Simulation summary

crystal	symmetry	functional	electric field gradient Vzz at Eu [×10²¹ V/m²]	EFG asymmetry (Eu)	magnitude of the Eu quadrupole coupling constant [MHz]	highest NQR transition frequency for Eu [MHz]	electric field gradient Vzz at Pd [×10²¹ V/m²]	EFG asymmetry (Pd)
EuPdCd	Pnma	r²SCAN	5.94	0.44	130	37.6	-7.34	0.82